## HoPO4 (I41/amd)
DFT (r2SCAN) results
elastic constant (C11): 299 GPa
elastic constant (C12): 32.7 GPa
elastic constant (C13): 104 GPa
elastic constant (C33): 393 GPa
elastic constant (C44): 81.4 GPa
elastic constant (C66): 19.9 GPa

## scheelite-type EuMoO₄
DFT (r2SCAN) results
elastic constant (C11): 144 GPa
elastic constant (C12): 70.5 GPa
elastic constant (C13): 46.4 GPa
elastic constant (C33): 118 GPa
elastic constant (C44): 38.3 GPa
elastic constant (C66): 48.9 GPa

## Mg2ZnSeS2 (Cmc21)
DFT (r2SCAN) results
elastic constant (C11): 93.7 GPa
elastic constant (C12): 48.6 GPa
elastic constant (C13): 40.3 GPa
elastic constant (C22): 94.3 GPa
elastic constant (C23): 41.9 GPa
elastic constant (C33): 102 GPa

## ZrTiCu₄ (P4/mmm, #123)
DFT (r2SCAN) results
elastic constant (C11): 154 GPa
elastic constant (C12): 147 GPa
elastic constant (C13): 120 GPa
elastic constant (C33): 201 GPa
elastic constant (C44): 65.3 GPa
elastic constant (C66): 116 GPa

## Ba₂VO(PO₄)₂ (C2/c, #15)
r²SCAN+U results
elastic constant (C11): 126 GPa
elastic constant (C12): 35.7 GPa
elastic constant (C13): 35.6 GPa
elastic constant (C22): 91.4 GPa
elastic constant (C23): 35.7 GPa
elastic constant (C33): 98.4 GPa

## Y₂MnGe₂ (C2/m, #12)
DFT (r2SCAN) results
elastic constant (C44): 69.2 GPa
elastic constant (C55): 58.1 GPa
elastic constant (C66): 73.3 GPa
elastic constant (C15): -7.9 GPa
elastic constant (C25): -0.2 GPa
elastic constant (C35): 2.2 GPa

## Ca₂InGe (P2₁/m, #11)
DFT (r2SCAN) results
elastic constant (C44): 37.8 GPa
elastic constant (C55): 22.1 GPa
elastic constant (C66): 35.7 GPa
elastic constant (C15): -8.2 GPa
elastic constant (C25): 0.6 GPa
elastic constant (C35): 3.9 GPa

## WRhPd (Cmcm, #63)
DFT (r2SCAN) results
elastic constant (C11): 475 GPa
elastic constant (C12): 198 GPa
elastic constant (C13): 177 GPa
elastic constant (C22): 467 GPa
elastic constant (C23): 175 GPa
elastic constant (C33): 499 GPa

## CaY₃Zr₂N₆ (C2/m, #12)
DFT (r2SCAN) results
elastic constant (C11): 364 GPa
elastic constant (C12): 89.0 GPa
elastic constant (C13): 94.3 GPa
elastic constant (C22): 370 GPa
elastic constant (C23): 96.5 GPa
elastic constant (C33): 362 GPa

## HfSn(PO₄)₂ (C2/m, #12)
DFT (r2SCAN) results
elastic constant (C11): 98.1 GPa
elastic constant (C12): 53.4 GPa
elastic constant (C13): 36.6 GPa
elastic constant (C22): 202 GPa
elastic constant (C23): 59.8 GPa
elastic constant (C33): 109 GPa

## Hf₂Rh₆B (Fm-3m, #225)
DFT (r2SCAN) results
elastic constant (C11): 379 GPa
elastic constant (C12): 179 GPa
elastic constant (C44): 130 GPa

## Sr₂NdTaO₆ (P2₁/c, #14)
DFT (r2SCAN) results
elastic constant (C46): 9.6 GPa

## Sc₂RhGeSi (C2/m, #12)
DFT (r2SCAN) results
elastic constant (C44): 70.6 GPa
elastic constant (C55): 71.8 GPa
elastic constant (C66): 86.9 GPa
elastic constant (C15): 3.1 GPa
elastic constant (C25): 4.6 GPa
elastic constant (C35): 11.8 GPa

## Cu₂O (I4₁/amd, #141)
DFT (r2SCAN) results
elastic constant (C11): 331 GPa
elastic constant (C12): 101 GPa
elastic constant (C13): 66.8 GPa
elastic constant (C33): 60.2 GPa
elastic constant (C44): 5.6 GPa
elastic constant (C66): 33.6 GPa

## TiNi₉Ge₂ (P4/mmm, #123)
DFT (r2SCAN) results
elastic constant (C11): 297 GPa
elastic constant (C12): 174 GPa
elastic constant (C13): 174 GPa
elastic constant (C33): 292 GPa
elastic constant (C44): 129 GPa
elastic constant (C66): 126 GPa

## SnRuSbO₆ (P4₂nm, #102)
DFT (r2SCAN) results
elastic constant (C11): 273 GPa
elastic constant (C12): 198 GPa
elastic constant (C13): 157 GPa
elastic constant (C33): 471 GPa
elastic constant (C44): 90.4 GPa
elastic constant (C66): 217 GPa

## C₁₃H₁₅CuN₃O₅ (Pc, #7)
r²SCAN+rVV10 results
elastic constant (C44): 7.0 GPa
elastic constant (C55): 15.8 GPa
elastic constant (C66): 4.0 GPa
elastic constant (C15): 12.6 GPa
elastic constant (C25): 3.1 GPa
elastic constant (C35): 10.9 GPa

## ZrPtAl (P-62c, #190)
DFT (r2SCAN) results
elastic constant (C11): 249 GPa
elastic constant (C12): 95.8 GPa
elastic constant (C13): 157 GPa
elastic constant (C33): 178 GPa
elastic constant (C44): 94.3 GPa

## NiRhCu2 (P4mm)
DFT (r2SCAN) results
elastic constant (C11): 293 GPa
elastic constant (C12): 123 GPa
elastic constant (C13): 175 GPa
elastic constant (C33): 218 GPa
elastic constant (C44): 124 GPa
elastic constant (C66): 73.8 GPa

## LiNdP4O12 (C2/c)
DFT (r2SCAN) results
elastic constant (C46): 3.9 GPa

## Pd₃AgGa₂ (P4/mmm, #123)
DFT (r2SCAN) results
elastic constant (C11): 182 GPa
elastic constant (C12): 127 GPa
elastic constant (C13): 132 GPa
elastic constant (C33): 174 GPa
elastic constant (C44): 62.9 GPa
elastic constant (C66): 56.5 GPa

## La₈RhCu₂ (C2/m, #12)
DFT (r2SCAN) results
elastic constant (C46): 5.2 GPa

## Sc₆GeTe₅ (C2/m, #12)
DFT (r2SCAN) results
elastic constant (C11): 112 GPa
elastic constant (C12): 37.5 GPa
elastic constant (C13): 45.7 GPa
elastic constant (C22): 111 GPa
elastic constant (C23): 46.3 GPa
elastic constant (C33): 103 GPa

## C20H28Ag2N4O10S2 (P-1)
r²SCAN+rVV10 results
elastic constant (C45): -1.9 GPa
elastic constant (C46): -0.2 GPa
elastic constant (C56): -0.8 GPa

## NiRh₆Cu (C2/m, #12)
DFT (r2SCAN) results
elastic constant (C46): 0.3 GPa

## Ba₂SrMoO₆ (P2₁/c, #14)
DFT (r2SCAN) results
elastic constant (C46): 4.3 GPa

## KV2SbO8 (Pnma)
DFT (r2SCAN) results
elastic constant (C44): 10.2 GPa
elastic constant (C55): 38.7 GPa
elastic constant (C66): 33.4 GPa

## C₇H₉CoNO₇ (P-1, #2)
r²SCAN+U+rVV10 results
elastic constant (C45): -0.2 GPa
elastic constant (C46): -2.7 GPa
elastic constant (C56): 0.4 GPa

## Ca₆Sb₃P (P2₁/c, #14)
r²SCAN+rVV10 results
elastic constant (C44): 18.2 GPa
elastic constant (C55): 11.4 GPa
elastic constant (C66): 20.3 GPa
elastic constant (C15): -1.0 GPa
elastic constant (C25): -4.2 GPa
elastic constant (C35): 2.0 GPa

## YGa6Al (P4/mmm)
DFT (r2SCAN) results
elastic constant (C11): 75.5 GPa
elastic constant (C12): 64.9 GPa
elastic constant (C13): 57.4 GPa
elastic constant (C33): 111 GPa
elastic constant (C44): 39.0 GPa
elastic constant (C66): 29.2 GPa

## Li2SeO3 (P-1)
r²SCAN+rVV10 results
elastic constant (C45): 0.8 GPa
elastic constant (C46): 2.4 GPa
elastic constant (C56): 3.9 GPa

## Ir₂Ga₉ (P2₁/c, #14)
DFT (r2SCAN) results
elastic constant (C11): 215 GPa
elastic constant (C12): 74.5 GPa
elastic constant (C13): 36.9 GPa
elastic constant (C22): 203 GPa
elastic constant (C23): 86.6 GPa
elastic constant (C33): 189 GPa